DFT results

The Li–vacancy complex (Li(Zn)–V(O)) in ZnGaInO4 [P2/m] (Ga and Zn ordered in rows, charge +1, on the O site with 1 Zn at 1.98 Å and 3 In at 2.15 to 2.17 Å, atom: Li with 4 O at 1.91 to 1.97 Å, part of the defect) was studied in PBEsol ΔSCF on r²SCAN geometries (remark: such values missed their lab check, which had only other elements), where its Li 1s core-level binding energy shift relative to substitutional Li on the Zn site in charge state -1 equals 0.58 eV.